Calculated properties

[LAK ΔSCF on r²SCAN geometries] amorphous SiO2 between W(110) electrodes with 1.8 more O per nm², W atom (bonded to 2 O at 2.10 to 2.18 Å and 8 W at 2.66 to 3.21 Å; bonded to the added O; in the electrode's outer plane) at interstitial O (1.2 Å outside the electrode's outer plane) in a stack (remark: atoms' shifts narrowly missed their lab check; one small model of the interface; the stack has a lower, rebuilt form): ΔEB(W 4f) relative to the same atom in the defect-free system = 0.40 eV
[RPBE + Boltzmann transport] Nb5B6 (Cmmm), with the a axis shorter than b (remark: the same calculation in r2SCAN missed its lab check): λa at 295 K, electron mean free path from (ρλ)_a/ρph,a = 10.2 nm, electron mean free path in the b direction at 295 K, as the ρλ product over the electron-phonon resistivity = 9.77 nm, EMFP at 295 K, ∥ c (ρλ product / phonon-limited resistivity) = 9.70 nm, current-weighted average electronic mean free path in the a direction at 295 K = 10.9 nm, current-weighted electron mean free path along the b axis at 295 K = 10.5 nm, current-weighted average electronic mean free path in the c direction at 295 K = 10.6 nm
[rev-vdW-DF2] pristine Rh(111) slab, band of the Si-H stretch of SiH bonded to three Rh (one mode per cell) at the reacting site after the step SiH2Cl* → SiH2* + Cl* (earlier: SiH2Cl2 dissociates at its bond to Cl), 1.0 nm² surface cell (remark: the product may have lower forms): d_avg of the bonds involved in the stretching mode = 1.503 angstrom
[HISS + one-dimensional multiphonon theory with HSE06 coupling] monoclinic hafnium(IV) oxide, Sn substituting for Hf next to interstitial H (Sn(Hf)–H(i)), total magnetic moment 1 μB for q = 0 and 0 μB for q = -1, metastable configuration at q = -1 (remark: one charge is never the lowest (negative U); such values missed their lab check badly, and real capture can be far faster): direct multiphonon electron capture cross-section at 300 K, charge state 0 = 3.1e-15 cm²
[LAK on r²SCAN geometries] amorphous In-Ga-Zn-O (In:Ga:Zn = 3:2:1), O atom (bonded to 2 In and 1 Ga; 2.82 Å from the defect) at an O vacancy holding one H (charge +1; as H on metal; the missing O was bonded to 2 In and 2 Ga; nearest metals Ga at 1.8 Å, Ga at 2.1 Å, In at 2.5 Å, In at 2.6 Å and In at 3.6 Å) (remark: such values missed their lab check; a learned potential made the glass): ¹⁷O quadrupolar coupling constant C_Q = 5.78 MHz
[r²SCAN molecular dynamics] CH3/Si(111) at full coverage, one CH3 per surface Si atom, one impact of a neutral 25 eV Ar atom, perpendicular incidence, aimed 0.1 Å off the highest Si atom, path 0.96 Å from H (2.3 Å above the top) and 0.99 Å from H (2.3 Å above the top), substrate at 0 K, depths from the host's highest atom, positive downward, negative above (remark: one trajectory, not a mean): instantaneous slab kinetic energy (t = 355.6 fs) = 4.58 eV
[r²SCAN+rVV10] unsaturated As bond with As, Ga and In back-bonds, one each, near the interface of Al2O3 on As-terminated In0.5Ga0.5As(001), 1.4 Å into the In0.5Ga0.5As from interface 2, the lower As-terminated (001) face of In0.5Ga0.5As against Al2O3, total charge 0, reaction: As-H + H′2 → As-H′ + HH′ (remark: one path at one site in one model; an end point may not be fully relaxed; not checked against measurements): product-state energy referenced to the isolated neutral passivated defect and gaseous H2 = 0.04 eV
[r2SCAN meta-GGA] amorphous GaZnO_x (Ga/Zn = 5/1), O atom (bonded to 3 Ga and 1 Zn; 2.90 Å from the defect) at an O vacancy holding two H (charge +2; as one H on metal and a hydroxyl; the missing O was bonded to 3 Ga; nearest metals Ga at 1.8 Å, Ga at 1.8 Å, Ga at 2.5 Å, Ga at 3.3 Å and Ga at 3.4 Å) (remark: such values missed their lab check; a learned potential made the glass): ¹⁷O quadrupolar coupling constant C_Q = -3.22 MHz, asymmetry parameter η of the electric field gradient tensor = 0.51